- LuPtAl(100) surface (Pnma), 10.0 Å film: r²SCAN (remark: doubtful) mean density of states in a window of roughly ±0.2 eV centred on EF 0.533 states/eV per atom
- ordered Ta0.75Nb0.25P (Imm2), neutral V_Nb, 32-atom cell, from the pure elements: r²SCAN defect formation enthalpy ΔHf 4.8 eV
- wolframite-type MgWO4 (P2/c), Sc substituting for W, 1 in 4: MGGAC computed maximum bandgap in the neighbourhood of the Fermi energy 2.358 eV, computed energy gap between occupied and unoccupied states 0.424 eV [measured: undoped MgWO4 (wolframite, P2/c): band gap 4.06 eV (direct, optical absorption)]
- Mn3FeAl2B4 (Cm): MVS computed bandgap energy 0.0 eV